Calculated properties

amorphous In-Ga-Zn-O (In:Ga:Zn = 1:3:2), Ga atom (bonded to 4 O; 3.96 Å from the defect) at interstitial H (charge +1; as a hydroxyl; nearest metals Zn at 2.3 Å, Ga at 2.3 Å, Zn at 2.8 Å, Ga at 2.9 Å and Ga at 3.0 Å) by LAK on r2SCAN geometries (remark: such values missed their lab check; a learned potential made the glass; includes a lasting rearrangement of the glass) -> ⁷¹Ga quadrupolar coupling constant C_Q 11.8 MHz
oxygen vacancy (V_O) close to the interface between amorphous HfO2 and amorphous SiO2, 0.6 Å into the amorphous HfO2 from interface 2, total charge +2, reaction: H in the O vacancy + H on a nearby anion → the vacancy + H2 by r2SCAN + harmonic transition-state theory (remark: one path at one site in one model; may include a change elsewhere in the stack; an end point may not be fully relaxed; the reactants have a lower arrangement; only H's modes are counted; no tunnelling; not checked against measurements) -> hydrogen-to-deuterium isotope effect on the forward reaction rate at 125 °C 3.6, hydrogen-to-deuterium isotope effect on the forward reaction rate at 400 °C 2.2
wurtzite gallium nitride, Sb_Ga center, 1×10²⁰ defects per cm³ in the +1 charge state, 1 unpaired spin each, without phonon-carrier scattering, isotropic average by r2SCAN + T-matrix and Boltzmann transport (remark: this method missed its lab check on dopants that give free carriers; the defect's scattering is probably a little low; leaves out scattering by the defect's spin or reorientation) -> κ_L (300 K, defect IFC perturbation only) 70.0 W/(m·K)
rhodium metal (#225), (111) cleavage through a layer of interstitial H, H coverage 5.33 atoms nm⁻² or 1 per 3 primitive 1×1 cells, no net cell charge, cleavage through a 2.19 Å interlayer gap by r2SCAN (remark: r2SCAN probably overstates the clean faces' magnetism) -> cleavage stress σ at an opening of 0.25 Å (unrelaxed) 26.3 GPa, cleavage stress σ at an opening of 0.45 Å (unrelaxed) 31.0 GPa, cleavage stress σ at an opening of 0.65 Å (unrelaxed) 29.0 GPa, cleavage stress σ at an opening of 0.9 Å (unrelaxed) 23.4 GPa, cleavage stress σ at an opening of 1.4 Å (unrelaxed) 12.5 GPa, cleavage stress σ at an opening of 2.2 Å (unrelaxed) 3.87 GPa
amorphous SiO2 with 4.1 F per nm², etch step (*O)3SiF + CF4(g) → (*O)2SiF2 + *OCF3 (CF4 breaking the Si-O back bond), at the Si that starts bonded to F at 1.56, O at 1.61, O at 1.62 and O at 1.64 Å, whose 1.64 Å bond breaks, 1.45 nm² cell by HSE06-D3(BJ)//r2SCAN+rVV10 (remark: r2SCAN+rVV10 missed its lab check on barriers; one patch of a glass that a learned potential made; one site of one small amorphous model; the surface is metastable, as it has a lower form) -> activation energy from the adsorbed state 3.65 eV, barrier height relative to the separated reactants 3.42 eV, reverse barrier 4.70 eV, overall reaction barrier, taken as the greatest climb from any state to one after it 3.65 eV
one Se atom on free-standing graphene with a divacancy by HSE06-D3(BJ) on r2SCAN+rVV10 geometries (remark: barely checked against measurements) -> atomic binding energy at the strongest binding site (free-atom reference, exothermic positive) 5.16 eV
monoclinic gallium(III) oxide, Mn_Ga center, charge -1, spin 5/2, on the Ga site with 6 O at a mean 2.00 Å, about Cs symmetry, nucleus: Ga with 4 O at 1.80 to 1.87 Å, 3.27 Å from the atom with the most spin, mean of 2 alike by HSE06 (remark: the isotropic part lacks core polarization) -> isotropic hf interaction constant a of ⁶⁹Ga 5.74 MHz, anisotropic part (A∥ − a_iso)/2 of the ⁶⁹Ga hyperfine interaction 0.47 MHz
amorphous indium-gallium oxide (2:1 In:Ga), O atom (neighbours In at 2.08 Å (which has 5 O), In at 2.13 Å (6 O), In at 2.27 Å (6 O), In at 2.47 Å (7 O)), quenched sample no. 8, free of defects, convolved with a 1 eV broadening function, energies calibrated on the observed peak of ZnO by r2SCAN with a full core hole (remark: not checked against measurements; a learned potential made the glass) -> cross section at the 1st of 3 maxima in the O K-edge NEXAFS spectrum 1.09 Mb, cross section at the 2nd of 3 maxima in the O K-edge NEXAFS 0.74 Mb, peak absorption cross section σ_peak at the oxygen K edge (3rd peak out of 3) 0.38 Mb
a free-standing (111) film of 5 cation layers cut from rhombohedral (R3) HfO2, indexed on a 5.1 × 5.1 × 5.1 Å cell, with 2 × (O replaced by 2 F) on each face per 44 Å² cell, faces named by its polarization as cut by r2SCAN+rVV10 (remark: not checked against measurements; the film left that phase as it relaxed, and what it became depends on the search; rough, as the bare film leaves this phase) -> reaction energy ΔE_r of the pristine film with HF, releasing H2O, per O replaced by 2 F (negative if favourable) -2.277 eV
amorphous In-Ga-Zn-O (In:Ga:Zn = 1:1:2), Zn atom (bonded to 4 O; 3.18 Å from the defect) at an O vacancy (charge +2; the missing O was bonded to 2 In and 2 Zn; nearest metals Zn at 2.3 Å, In at 2.3 Å, In at 2.4 Å, Zn at 2.9 Å and Zn at 3.2 Å) by r2SCAN (remark: not checked against measurements; a learned potential made the glass; includes a lasting rearrangement of the glass; without the cell's charged background, about 0.2 eV higher per unit of positive charge; with the core hole its sign may differ) -> Zn 1s binding energy shift in the initial-state approximation, relative to the Zn mean in the pristine film -0.07 eV, Zn 1s binding energy shift in the initial-state approximation, relative to the same atom without the defect 0.27 eV
amorphous indium-zinc oxide (2:1 In:Zn), O atom (bonded to 3 In and 1 Zn; 2.58 Å from the defect) at an O vacancy holding one H (charge -1; as H on metal; the missing O was bonded to 3 In; nearest metals In at 1.9 Å, In at 2.0 Å, In at 2.7 Å, Zn at 3.0 Å and Zn at 3.1 Å) by r2SCAN (remark: such values missed their lab check; a learned potential made the glass; it may ionize in a larger cell; metals trap two of the electrons, and in HSE06 such forms are almost never as stable as charge +1) -> electric quadrupole coupling constant C_Q of the O-17 nucleus 2.38 MHz, η_Q 0.08
OH- and NH-covered beta-phase Si3N4(0001) (6.0 and 6.0 per nm², respectively), C atom (in C8H25HfN4; bonded to 3 H and N; C-N 1.44 Å; one of 6 alike) of reacted Hf(NMe2)4 (turned into C8H25HfN4 (with H from the slab, on O)), adsorbed at an areal density of 0.67/nm² by r2SCAN ΔSCF on r2SCAN+rVV10 geometries (remark: not checked against measurements; the surface is metastable, as it has a lower form; other products may be lower) -> core-level C 1s binding-energy shift relative to C bonded to 3 H and N in gaseous Hf(NMe2)4, a mean over 8 such atoms -0.22 eV, ground-state (initial-state) contribution to the C 1s binding-energy shift relative to C bonded to 3 H and N in gaseous Hf(NMe2)4, averaged over 8 such atoms 0.57 eV, ΔE_FS for C 1s relative to C bonded to 3 H and N in gaseous Hf(NMe2)4, mean of 8 such atoms -0.79 eV
the reaction Ni(CH2CHCH2)(Cp)* → Ni(CH2CHCH)(Cp)* + H* on Ni/Si-terminated NiSi(111) precovered with 3.5 CH3 per nm², 1.16 nm² cell by r2SCAN+rVV10//rev-vdW-DF2 (remark: the same calculation in rev-vdW-DF2 missed its lab check on clean surfaces' barriers; the layer rearranges into a higher form than its reference, and a lower one may exist; DFT didn't follow the whole path) -> E_TS relative to the gas-phase reactant -0.30 eV
NbSi2 (P6222), Co migration by the vacancy mechanism, on Nb's site, paired with a vacancy of Nb by r2SCAN (remark: not checked against measurements) -> solute–vacancy binding energy (positive = attractive) 0.27 eV
amorphous In-Zn oxide (In:Zn = 1:3), O atom (bonded to 1 In and 3 Zn; 3.75 Å from the defect) at interstitial H (charge +1; as a hydroxyl; nearest metals Zn at 2.4 Å, Zn at 2.4 Å, Zn at 2.6 Å, Zn at 2.6 Å and In at 2.6 Å) by LAK on r2SCAN geometries (remark: such values missed their lab check; a learned potential made the glass) -> electric quadrupole coupling constant C_Q of the O-17 nucleus 1.53 MHz
P42/nmc tetragonal ZrO2 containing 6.25% lanthanum and 3.12% molybdenum on the metal sites, fully relaxed, single Zr29La2MoO64 SQS by r2SCAN (remark: the same calculation in r2SCAN+rVV10 missed its lab check) -> E − E_Pca2_1 -2.7 meV per formula unit
Co(tmeda)(C2H5)Cl(ads) + H(ads) → Co(tmeda)Cl(ads) + C2H6(ads) on Co(0001), tmeda: tetramethylethylenediamine by harmonic transition-state theory on rev-vdW-DF2 (remark: this method missed its lab check on barriers; a pose with a barely broken bond is lower; the barrier may be far too high, as the path may not begin at the reactant's lowest pose; further bonds break past the saddle) -> log10 of the backward rate constant in site⁻¹ s⁻¹ at 300 °C and unit coverages -6.4
α-aluminum oxide (#167), Ca_Al-Cu_i associate, charge +2, spin 1, about C1 symmetry, nucleus: Al with 6 O at 1.80 to 1.99 Å and 1 Cu at 2.27 Å, 2.27 Å from the atom with the most spin by r2SCAN on HSE06 geometries -> ²⁷Al quadrupolar coupling constant -1.15 MHz, spin density integrated over the atom's Voronoi cell -0.005 electrons
tantalum nitride Ta5N6 (#193), Ge_i center by RPBE on r2SCAN geometries (remark: not checked against measurements) -> heat of solution of Ge from bulk germanium 4.77 eV
boundary diffusion of interstitial N along the [001]-axis Σ5 (210) symmetric tilt grain boundary in CsCl-type NiAl by RPBE (remark: not checked against measurements) -> defect formation energy at the boundary minus that of the same defect in bulk NiAl -1.63 eV
adsorbate-free Si(100) with buckled Si-Si dimers in a p(2×2) arrangement, Cl atom (bonded to Si of the surface) of reacted MoO2Cl2 (split into ClMoO2 (on Si) and Cl (on Si)), adsorbed at an areal density of 0.85/nm² by r2SCAN ΔSCF on r2SCAN+rVV10 geometries (remark: not checked against measurements; other products may be lower) -> Cl 2p3/2 BE shift (reference: Cl attached to Mo in MoO2Cl2 vapor) -2.43 eV, initial-state component of the Cl 2p3/2 binding energy shift with respect to Cl bound to Mo in gaseous MoO2Cl2 -0.70 eV, screening contribution to the Cl 2p3/2 binding energy shift with respect to Cl bound to Mo in gaseous MoO2Cl2 -1.73 eV
α-AlF3(01-12) at its fivefold site, ligand transfer F* + SiCl4 → Cl* + SiFCl3, which hands Cl to a top Al atom (originally bonded to 5 F; already with 1 Cl in place of as many F), 1.92 nm² cell by ωB97M-V//r2SCAN+rVV10 (remark: not checked against measurements; other bonds change too; the ligand ends on another atom) -> reaction energy from the most strongly bound state found to the separated products 1.09 eV
cubic diamond (carbon), Cd_C center, charge 0, spin 1, about C3v symmetry, nucleus: Cd with 12 C at 1.89 to 2.57 Å, part of the defect, 1.92 Å from the atom with the most spin by PBEsol on HSE06 geometries -> spin density integrated over the atom's Voronoi cell 0.228 electrons
HfO2/SiO2 gate stack on Si(001), O atom (bonded to 2 Si at 1.62 to 1.63 Å with an angle of 139°; 2.9 Å from the defect's centre; 0.7 Å into the amorphous SiO2 from the Si/SiO2 interface at the channel's upper face) at a Si dangling bond (backed by two Si and one O) with added SH (charge 0; at the Si/SiO2 interface at the channel's upper face) in a stack by HSE06 ΔSCF (remark: atoms' shifts narrowly missed their lab check; one small model of the interface) -> O 1s chemical shift relative to the same atom in the absence of the defect 0.08 eV
amorphous In-Ga-Zn-O (In:Ga:Zn = 1:3:6), O atom (bonded to 1 Ga and 2 Zn; 3.84 Å from the defect) at interstitial H (charge +1; as a hydroxyl; nearest metals Zn at 2.3 Å, Zn at 2.4 Å, Zn at 2.5 Å, Ga at 2.8 Å and Zn at 2.8 Å) by r2SCAN (remark: such values missed their lab check; a learned potential made the glass) -> electric quadrupole coupling constant C_Q of the O-17 nucleus -4.50 MHz, η_Q 0.88
In–As oxidation by H2O2(aq) in InAs modeled as the In(OH)2(H2O)-AsH2 cluster, 1 further explicit water, etchant at 1 mol/L, a second alternative to the lowest path found, multistep oxidation by ωB97M-V/SMD//B3LYP-D4 (remark: this method missed its lab check; probably too high, as this functional overestimates saddles with a long O-O bond; the metal has fewer neighbors than in many solids, so may react far more easily than its film; the metal may hold too few waters; ωB97M-V's barriers on metals are below measured ones) -> Gibbs free energy barrier at 25 °C (largest rise from the reactants or any preceding minimum) 130.2 kJ mol⁻¹
amorphous In-Ga-Zn-O (In:Ga:Zn = 5:1:3), Zn atom (bonded to 5 O at 1.92 to 2.35 Å), defect-free, melt-quenched sample 5 by r2SCAN (remark: such values missed their lab check; a learned potential made the glass) -> ⁶⁷Zn NQCC (C_Q) -17.6 MHz, η_Q 0.70
the aqueous cleavage of the W-O bond of WO2(OH)-OWO2OH (a cluster model of WO3) by acid hydrolysis with H3O⁺, 4 further explicit waters, etchant at 1 mol/L, hydrolysis by r2SCAN-D4/SMD//B3LYP-D4 (remark: this method missed its lab check; includes the metal's uptake of water; the metal may hold too few waters; forms with a further bridge, which can be much lower, were left out) -> relative Gibbs energy of the pre-reactive complex (25 °C, separated reactants as zero) -33.7 kJ mol⁻¹, G_rel of the product complex (25 °C, reference: infinitely separated reactants) -4.8 kJ mol⁻¹
gaseous CoF(OH), name: fluoro(hydroxo)cobalt by binary-encounter-Bethe (BEB) theory on G0W0 levels//ωB97X-D3(BJ) (remark: not checked against measurements) -> σ_max (total electron-impact ionization) 6.78 Å², electron energy at which the ionization cross section peaks 114 eV
rhombohedral yttrium oxyfluoride, Bi_Y center by HSE06 (remark: spin-orbit coupling matters here, and is left out; a charge may not be stable; the host's gap may be too narrow) -> (0/1+) defect level above the top of the valence band 1.29 eV, donor ionization energy (0/1+) 5.35 eV
InGaZnO4 (P2/m), N on O's site next to a vacancy of Zn, with its cations ordered, on the O site with 3 In + 1 Zn neighbours at a mean 2.12 Å, and after taking an electron on the O site with 2 Ga + 2 Zn neighbours at a mean 1.99 Å, net spin 0 μB at charge +3 and 1 μB at charge +2 by HSE06 (remark: it has rearranged away from the named sites; the same atoms are lower as another defect) -> ΔQ (+3/+2) 3.18 amu^½ Å, largest atomic displacement between the +3 and +2 charge states 0.20 Å
gas-phase reaction Si(CH3)2(N(CH3)2)2 + Si(NH2)(OSiH3)3 → Si(CH3)2(NH2)(N(CH3)2) + Si(OSiH3)3(N(CH3)2), second reactant: a molecular model of an amino group on oxide; surface modeled: silicon oxynitride by ωB97X-D3(BJ) -> r_Si–N (new bond in product 1) 1.73 Å, Mayer bond order of the new Si-N bond in the first product 1.18, Hirshfeld charge q(Si) in the first product 0.43 e, new Si–N bond length in the second product 1.69 Å, Mayer bond index for the Si-N bond formed in the second product 1.21, q(Si) (Hirshfeld, reaction site, second product) 0.57 e